DFT results

Within r2SCAN+rVV10, the (110) surface of zinc blende (F-43m) GaN (at a water chemical potential of -1.0 eV relative to the isolated molecule at 0 K, lowest termination found) (remark: not checked against measurements) is found to have a θ_H2O of 10.5 H2O per nm².
Within r2SCAN+rVV10, the (100) surface of rock salt (Fm-3m) AlN (at a water chemical potential of -1.0 eV relative to the isolated molecule at 0 K, lowest termination found) (remark: not checked against measurements) is found to have a θ_H2O of 9.2 H2O per nm².
the (110) surface of zinc blende (F-43m) ZnO (with water at a chemical potential of -1.0 eV from a free molecule's energy at 0 K, lowest termination found) was studied in r2SCAN+rVV10 (remark: not checked against measurements), where its θ_H2O equals 10.3 H2O per nm².